CaPtBi2 (P-6m2, hexagonal) was studied in HSE, where its N(E) within ~0.4 eV of EF equals 0.409 states/eV per atom.